DFT results

## Ba2SrAg [Pnma], (010) surface, 11.1 Å film
r2SCAN results
mean distance to the nearest neighbour: 3.350 Å
distance between the film's outermost nuclei: 9.494 Å
shortest distance between two atoms: 3.332 Å

## MgPtGa3 [I4mm], (100) surface, 7.6 Å film
r2SCAN results
mean distance to the nearest neighbour: 2.524 Å
distance between the film's outermost nuclei: 7.695 Å
shortest distance between two atoms: 2.386 Å

## Nb₇Fe₆ mu phase, (101̄1) surface, 12.6 Å film
r2SCAN results
mean distance to the nearest neighbour: 2.591 Å
distance between the film's outermost nuclei: 12.14 Å
shortest distance between two atoms: 2.403 Å

## MoPt₅ [P6̄2m], (101̄0) surface, 4.1 Å film
r2SCAN results
mean distance to the nearest neighbour: 2.685 Å
distance between the film's outermost nuclei: 2.705 Å
shortest distance between two atoms: 2.647 Å

## BaLa2Co [P-3m1], (10-10) surface, 10.5 Å film
r2SCAN results
mean distance to the nearest neighbour: 2.832 Å
distance between the film's outermost nuclei: 9.786 Å
shortest distance between two atoms: 2.532 Å

## Cu₂Sn₃ [P6₃/mmc], (0001) surface, 12.6 Å film
r2SCAN results
mean distance to the nearest neighbour: 2.635 Å
distance between the film's outermost nuclei: 10.87 Å
shortest distance between two atoms: 2.528 Å

## lead diiodide [P3m1], isolated sheet, 3 layers
r2SCAN+rVV10 results
mean distance to the nearest neighbour: 3.237 Å
height between the outermost atoms: 17.89 Å
mean spacing of the layers: 7.060 Å

## Mg₂NiAg [Fm3̄m], (110) surface, 8.9 Å film
r2SCAN results
mean distance to the nearest neighbour: 2.682 Å
distance between the film's outermost nuclei: 7.024 Å
shortest distance between two atoms: 2.586 Å

## SrLa₂ [P3̄m1], (101̄1) surface, 9.3 Å film
r2SCAN results
mean distance to the nearest neighbour: 3.660 Å
distance between the film's outermost nuclei: 7.409 Å
shortest distance between two atoms: 3.490 Å

## Ti₆CN₂O₃ [C2/m], (100) surface, 6.4 Å film
r2SCAN results
mean distance to the nearest neighbour: 2.059 Å
distance between the film's outermost nuclei: 4.508 Å
shortest distance between two atoms: 2.007 Å

## BaPt₂AsSb [P2₁/m], (010) surface, 4.6 Å film
r2SCAN results
mean distance to the nearest neighbour: 2.701 Å
distance between the film's outermost nuclei: 2.958 Å
shortest distance between two atoms: 2.485 Å

## SrScP [P4/nmm], (100) surface, 10.4 Å film
r2SCAN results
mean distance to the nearest neighbour: 2.802 Å
distance between the film's outermost nuclei: 8.898 Å
shortest distance between two atoms: 2.561 Å

## BaCoF₆ [R3̄m], (112̄0) surface, 3.6 Å film
r2SCAN results
mean distance to the nearest neighbour: 1.954 Å
distance between the film's outermost nuclei: 2.534 Å
shortest distance between two atoms: 1.838 Å

## LaScIn [P4/nmm], (001) surface, 7.8 Å film
r2SCAN results
mean distance to the nearest neighbour: 3.192 Å
distance between the film's outermost nuclei: 5.169 Å
shortest distance between two atoms: 3.037 Å

## LiSrAs [Pnma], (010) surface, 6.7 Å film
HSE06 results
mean distance to the nearest neighbour: 2.770 Å
distance between the film's outermost nuclei: 6.385 Å
shortest distance between two atoms: 2.564 Å

## Ga₂SnI₆ [R3], isolated sheet, 1 layer
HSE06+D3 results
mean distance to the nearest neighbour: 2.636 Å
height between the outermost atoms: 4.268 Å
lattice constant a: 7.497 Å

## GdTlSe₂ [R3̄m], (112̄0) surface, 4.1 Å film
PBEsol results
mean distance to the nearest neighbour: 2.808 Å
distance between the film's outermost nuclei: 2.129 Å
shortest distance between two atoms: 2.716 Å

## ScZn₂Ga₂ [I4/mmm], (100) surface, 3.9 Å film
r2SCAN results
mean distance to the nearest neighbour: 2.572 Å
distance between the film's outermost nuclei: 2.511 Å
shortest distance between two atoms: 2.513 Å

## Rh₂CoAl [Fm3̄m], (110) surface, 6.3 Å film
r2SCAN results
mean distance to the nearest neighbour: 2.528 Å
distance between the film's outermost nuclei: 4.260 Å
shortest distance between two atoms: 2.486 Å

## CaNiGa₂ [Cmcm], (001) surface, 10.3 Å film
r2SCAN results
mean distance to the nearest neighbour: 2.495 Å
distance between the film's outermost nuclei: 9.267 Å
shortest distance between two atoms: 2.368 Å

## SrCoSeO₆ [P312], (112̄0) surface, 7.3 Å film
r2SCAN results
mean distance to the nearest neighbour: 1.814 Å
distance between the film's outermost nuclei: 6.912 Å
shortest distance between two atoms: 1.637 Å

## Ta₃NbMn₂ [P4/mmm], (101) surface, 11.7 Å film
r2SCAN results
mean distance to the nearest neighbour: 2.596 Å
distance between the film's outermost nuclei: 10.39 Å
shortest distance between two atoms: 2.447 Å

## PtPd₃Ag₂, (001) surface slab, about 8 Å thick (on the ordered crystal's own axes), with Cu for the outermost Ag
PBEsol results
mean distance to the nearest neighbour: 2.577 Å
height between the outermost atoms: 6.589 Å
distance from a replaced site to the nearest atom of the rest of the film: 2.508 Å

## YMnFeSi₂ [I4̄m2], (100) surface, 3.8 Å film
PBEsol results
mean distance to the nearest neighbour: 2.407 Å
distance between the film's outermost nuclei: 2.988 Å
shortest distance between two atoms: 2.257 Å